Computed values

formula; space group; case; functional; result
(1 1 0)-oriented AuCu6Rh surface; Cmmm, #65; -; RPBE; carbon adsorption energy calculated with the RPBE functional 2.24 eV
SnMgLaF; P4/nmm, #129; -; r²SCAN; energy relative to competing phases 52 meV/atom
W2CuBiO8; C2/c, #15; Nb on the W site (Nb_W); r2SCAN, against HSE06's band edges; "acceptor level above the VBM 0.93 eV; depth of the deepest CTL from the closest band edge 0.93 eV"
Ho3Ir2Pt; P-3m1; -; r²SCAN; energy relative to competing phases 29 meV/atom